Simulation summary

compound & system & functional & result \\
\hline
the reactant complex of the gas-phase protolysis Ta(CH3)3Cl2 + PH3 → Ta(CH3)3(PH2)Cl + HCl & singlet & ωB97X-D3(BJ) & ΔS with respect to the free reactants at 298 K and 1 bar -158.2 J/(mol K); Hirshfeld charge of the first reactant fragment -0.23 e \\
pre-reactive complex for the protonolysis reaction Ti(OH)F$_3$ + H$_2$O → Ti(OH)$_2$F$_2$ + HF in the gas phase & multiplicity: singlet & ωB97X-D3(BJ) & ΔS with respect to the free reactants at 298 K and 1 bar -146.8 J/(mol K); Hirshfeld charge of the first reactant fragment -0.21 e \\
pre-reactive complex for gas-phase ligand exchange between ScBr$_3$ and Ga(CH$_3$)$_3$ to form Sc(CH$_3$)Br$_2$ and Ga(CH$_3$)$_2$Br & multiplicity: singlet & ωB97X-D3(BJ) & ΔS with respect to the free reactants at 298 K and 1 bar -149.9 J/(mol K); Hirshfeld charge of the first reactant fragment -0.31 e \\
product adduct in the gas-phase ligand-exchange reaction of YCl$_3$ with SiH$_2$I$_2$ to give YCl$_2$I and SiH$_2$ClI & multiplicity: singlet & ωB97X-D3(BJ) & ΔS with respect to the free reactants at 298 K and 1 bar -164.1 J/(mol K); internuclear distance R(Y–I) of the additional bond between the two reactant fragments 3.12 angstrom; MBO of the extra Y–I bond between the two reactants 0.32; Hirshfeld charge of the first reactant fragment -0.14 e \\
pre-reactive complex for the protonolysis reaction TaBr$_4$F + HF → TaBr$_3$F$_2$ + HBr in the gas phase & multiplicity: singlet & ωB97X-D3(BJ) & ΔS with respect to the free reactants at 298 K and 1 bar -120.0 J/(mol K); Hirshfeld charge of the first reactant fragment -0.12 e \\
the reactant complex of the gas-phase protolysis ZrCl4 + (CH3)3CNH2 → Zr((CH3)3CNH)Cl3 + HCl & singlet & ωB97X-D3(BJ) & ΔS with respect to the free reactants at 298 K and 1 bar -161.4 J/(mol K); Hirshfeld charge of the first reactant fragment -0.23 e \\
entrance-channel complex of the gas-phase ScBr$_3$ + Si$_2$Cl$_6$ → Sc(SiCl$_3$)Br$_2$ + SiBrCl$_3$ silylation & multiplicity: singlet & ωB97X-D3(BJ) & ΔS with respect to the free reactants at 298 K and 1 bar -165.7 J/(mol K); internuclear distance R(Sc–Cl) of the additional bond between the two reactant fragments 2.59 angstrom; MBO of the extra Sc–Cl bond between the two reactants 0.40; Hirshfeld charge of the first reactant fragment -0.29 e \\
product complex for the gas-phase abstraction reaction TiCl$_4$ + GeH$_3$ → TiCl$_3$ + GeH$_3$Cl & doublet state & ωB97X-D3(BJ) & ΔS with respect to the free reactants at 298 K and 1 bar -121.1 J/(mol K); Hirshfeld charge of the first reactant fragment -0.30 e; fragment spin population of reactant 1 0.99 \\